InGaZnO₄ (amorphous, low density, 5.53 g/cm³), O atom (bonded to 2 In and 2 Zn at 1.89 to 2.19 Å), sample 4, generated by quenching, no defect introduced | LAK on r2SCAN geometries (remark: such values missed their lab check; a learned potential made the glass) | electric quadrupole coupling constant C_Q of the O-17 nucleus: -1.54 MHz